Computed values

With a calculation of effective masses (r²SCAN on HSE06+D3's structure, without spin-orbit coupling), we obtain for nadorite (PbSbO2Cl) a lowest hole effective mass in any crystal direction of 0.66 mₑ, a hole effective mass in the heaviest direction of 4.76 mₑ, a VB1–VB2 splitting at the VBM of 1.61 eV, a minimum interband spacing to the next-higher band over near-edge electron states of 0.57 eV and a minimum energy spacing between the highest and second-highest valence bands near the band edge of 1.15 eV.
With VASP (PBEsol with hybrid band edges), we obtain for MoSe2 with Nb impurities at 10^20.3 cm⁻³, grown at 950 °C under conditions corresponding to 0.7 on a scale from anion-poor (0) to anion-rich (1) a log10 of the hole concentration in cm⁻³ of 19.53, an acceptor ionization energy EA of 0.147 eV and a μ − μ_sat of -0.289 eV.
When PbO2 (Pbcn) is measured, the density is 9.8 g/cm³ (α (columbite), X-ray). Calculations on α-PbO2 with HSE06+D3 yield a theoretical smallest direct band-gap energy Eg,dir of 0.45 eV, a volumetric mass density of 10.05 g/cm3 and an E_hull (compound itself excluded from the hull) of -30 meV atom⁻¹.
With DFT-r2SCAN, we obtain for RhIrO3 in P21/c a shear modulus μ of 119 GPa and a modulus of elasticity in tension of 312 GPa.
Calculations on the Na3TaBr2F6(010) surface in P-1 with r²SCAN+rVV10 yield a specific surface energy of 0.2 J/m^2.
With DFT-r2SCAN, we obtain for MoNi2P3 in P-6m2 a volumetric mass density of 6.50 g/cm3, an E_hull (compound itself excluded from the hull) of 29 meV atom⁻¹, an energy of cohesion of 4.73 eV/atom and a DOS at EF of 0.29 per eV per atom.
Calculations on CaSnI4 in C2/m with HSE06+D3 yield a net magnetic moment μ of 0.0 μ_B/atom.
Experimentally, Rh (Fm-3m) has a density of 12.41 g/cm³ (at STP) and a cohesive energy of 5.752 eV per atom (sublimation energy). With DFT-PBE, we obtain for Rh in Fm-3m a volumetric mass density of 12.17 g/cm3, an E_hull (compound itself excluded from the hull) of -1 meV atom⁻¹, an energy of cohesion of 5.73 eV/atom and a DOS at EF of 1.35 per eV per atom.